Computed values

r²SCAN predicts that AlCd2AgTe4 (I-42m, no. 121) has a Kurtz–Perry effective second-harmonic generation coefficient dKP of 47.5 pm/V, a maximum SHG coefficient d for parallel pump and harmonic polarizations of 64.9 pm/V and a Miller's delta of 0.170 pm/V.
r²SCAN + spin-orbit coupling gives p-type transport in SnCaSr (Pnma, no. 62) (remark: The undoped crystal's own electrons and holes change the coefficient by 10 μV/K or more up to 10¹⁸ per cm³ at 600 K and up to 10¹⁹ at 900 K, and the second set's often at heavier doping and lower temperature too. Those values, of which some even have their sign reversed, hang on the gap, and on giving electrons and holes the same relaxation time. r2SCAN usually makes a gap too narrow. HSE06 gives these bands a gap of 0.64 eV) a thermoelectric power (TEP) at 300 K with doping of 1e+18 per cubic centimetre of 480 μV K⁻¹, a thermoelectric power (TEP) at 300 K with doping of 1e+19 per cubic centimetre of 285 μV K⁻¹, a thermoelectric power (TEP) at 300 K with doping of 1e+20 per cubic centimetre of 117 μV K⁻¹ and a thermoelectric power (TEP) at 300 K with doping of 1e+21 per cubic centimetre of 39 μV K⁻¹.